Calculated properties

Within r2SCAN meta-GGA, aluminum incorporated interstitially in an amorphous Ti0.50(Si,Ge)0.50 film contacting Si0.5Ge0.5 (site 1 of sample 11, with 1 titanium, 2 germanium and 1 silicon neighbors) is found to have a dopant-induced volume change of 0.677 Å^3, a residual energy after dopant removal of 0.0015 eV and a magnitude of the residual volume change after removing the dopant of 0.32 Å^3. the As-on-Si defect in atomic layer 2 (site 4, next to 4 Si atoms) of the Si/amorphous Mo0.33Si0.67 junction, sample 2 was studied in r2SCAN meta-GGA, where its dopant-induced volume change equals 5.36 Å^3, its residual energy after dopant removal equals -0.019 eV and its magnitude of the residual volume change after removing the dopant equals 2.3 Å^3.